Simulation summary

[r2SCAN+U] orthorhombic holmium nickel oxide (HoNiO3) (Pnma): resistivity–mean free path product along the worst axis = 56.1 ×10⁻¹⁶ Ω m², transport spin polarization P_t = 100 %
[r²SCAN] MgGa2Al2 (I4/mmm): resistivity–mean free path product along the worst axis = 21.1 ×10⁻¹⁶ Ω m²
[r²SCAN] MgPd2CuH (P4/mmm): resistivity–mean free path product along the worst axis = 29.3 ×10⁻¹⁶ Ω m²
[r²SCAN] hexagonal PrRu3B2 (P6/mmm): resistivity–mean free path product along the worst axis = 12.4 ×10⁻¹⁶ Ω m²